compound	symmetry	case	method	remark	result
m-ZrO2	-	C_O–C_O center, ground-state structure at each charge state q	HSE06 hybrid DFT	not checked against measurements	ΔV_rel (q = +2, EF = EV) 3.8 Å3; ΔV_rel (q = +2, EF = EC) 2.7 Å3; rate of change of the formation energy with equibiaxial tensile strain in (001), charge +2, Fermi level at the top of the valence band -57 meV/%; strain coefficient of the formation energy for uniaxial stress along [100], tension positive, charge state q = +2, EF = VBM -8 meV/%
ferroelectric orthorhombic HfO2	-	Ti_Hf–V_Hf center, ground-state structure at each charge state q	DD-r2SCAN	not checked against measurements	ΔV_rel (q = -2, EF = EV) 2.6 Å3; ΔV_rel (q = -2, EF = EC) -1.0 Å3; rate of change of the formation energy with equibiaxial tensile strain in (001), charge -2, Fermi level at the top of the valence band 86 meV/%; strain coefficient of the formation energy for uniaxial stress along [100], tension positive, charge state q = -2, EF = VBM 105 meV/%
wurtzite AlN	P63mc	interstitial O, in its lowest form at each charge	HSE06 hybrid DFT	not checked against measurements	Ω_rel at q = 0 9.3 Å3; slope of the defect formation energy versus biaxial strain in the (001) plane (tensile positive) for charge state 0 -99 meV/%; dE_f/dε for uniaxial stress ∥ [100] (ε > 0 in tension, q = 0, min. over orientations) -52 meV/%; strain derivative of the defect formation energy for uniaxial stress along [100] (tensile strain positive), charge state 0, maximum over defect orientations -3 meV/%
Zr-Al compound Zr4Al3	P6/mmm	Al_i defect, Al interstitial in a split configuration with the Zr atom at a Zr site, Al-Zr axis ≈ ⟨120⟩	r2SCAN meta-GGA	-	Ω_rel (supercell size: 112 sites) 22.6 Å3
bixbyite In2O3	Ia-3	Os on In's site, in its lowest form at each charge	HSE06 hybrid DFT	not checked against measurements	ΔV_rel (q = +1, EF = EV) -5.0 Å3; ΔV_rel (q = +1, EF = EC) 0.9 Å3
Ge	-	Ti_Ge defect, ground-state structure at each charge state q	DD-r2SCAN	-	Ω_rel at q = 0 7.6 Å3; slope of the defect formation energy versus biaxial strain in the (001) plane (tensile positive) for charge state 0 -46 meV/%; ∂E_form/∂ε for [110] uniaxial loading with free lateral relaxation, tensile strain positive, charge 0 -22 meV/%
β-Si3N4	P63/m	Ge_Si–V_Si center, ground-state structure at each charge state q	DD-r2SCAN	not checked against measurements	ΔV_rel (q = -1, EF = EV) 2.2 Å3; ΔV_rel (q = -1, EF = EC) 0.0 Å3
Cu-Al compound CuAl	C2/m	Co_Cu defect, 4i Wyckoff site of Cu, closest atom Al at a distance of 2.38 Å, unit cell with β = 125°	r2SCAN meta-GGA	-	Ω_rel (supercell size: 240 sites) -2.5 Å3; shortest defect–Al distance 2.31 Å; QTAIM charge of the Co defect atom -2.95 e